DFT results

Si(111):F with one F per top Si, etch step (*Si)3Si• + SF6(g) → (*Si)3SiF + SF5(g) (the dangling bond taking F from SF6), 1.15 nm² cell; HSE06-D3(BJ)//r²SCAN+rVV10 (remark: this method missed its lab check on barriers; semilocal DFT tends to lower or remove radicals' barriers); activation barrier (from the adsorbed state) 0.63 eV; transition-state energy (relative to the separated reactants) 0.44 eV; reverse barrier (from the adsorbed products) 1.83 eV; overall barrier (largest rise from any state to a later one, desorption included) 0.63 eV